{"compound": "tetragonal U3Rb4Se10", "space_group": "I4/mmm, no. 139", "method": "r²SCAN+rVV10", "PDOS(EF) of uranium 6d orbitals per eV per atom of U": 0.004, "PDOS(EF) of uranium 5f orbitals per eV per atom of U": 0.63, "PDOS(EF) of selenium 4p orbitals per eV per atom of Se": 0.42}
{"compound": "rhombohedral NpSc3Li4Se8", "space_group": "R-3m, no. 166", "method": "r2SCAN meta-GGA", "mean Bader basin volume V_Bader of Li [Å³]": 4.0, "mean Bader basin volume V_Bader of Sc [Å³]": 10.9, "mean Bader basin volume V_Bader of Np [Å³]": 20.7, "mean Bader basin volume V_Bader of Se [Å³]": 34.6}
{"compound": "CaFe2SiP", "space_group": "I4mm", "method": "r2SCAN meta-GGA", "logarithmic derivative of the magnetic moment with respect to volume": 0.55, "bulk modulus −V(∂P/∂V) [GPa]": 110}
{"compound": "rhombohedral RhTi3Zr2", "space_group": "R-3m, no. 166", "method": "r2SCAN meta-GGA", "real part ε1 of the complex permittivity for 633 nm light": -4.1, "Im(ε) at 633 nm": 28}
{"compound": "monoclinic Pm2LaRb3Te6", "space_group": "C2/m, no. 12", "method": "r²SCAN+rVV10", "distance between the nearest promethium and tellurium atoms [Å]": 3.18, "distance between the nearest lanthanum and tellurium atoms [Å]": 3.23, "distance between the nearest rubidium and tellurium atoms [Å]": 3.60}
{"compound": "C15H15NO6S", "space_group": "P-1", "method": "r²SCAN+rVV10", "distance between the nearest hydrogen and nitrogen atoms [Å]": 1.02, "distance between the nearest carbon and hydrogen atoms [Å]": 1.08, "distance between the nearest carbon and oxygen atoms [Å]": 1.22, "closest C–C contact distance [Å]": 1.35, "distance between the nearest oxygen and sulfur atoms [Å]": 1.43}
{"compound": "rhombohedral PuSr3Ba3O8", "space_group": "R-3m, no. 166", "method": "r2SCAN meta-GGA", "net magnetization [μ_B/atom]": 0.3}
{"compound": "cubic MnKRb2H6", "space_group": "Fm-3m, no. 225", "method": "r2SCAN meta-GGA", "spin splitting between the valence band edges [eV]": 1.40, "opposite-spin conduction band edge above the CBM [eV]": 0.16}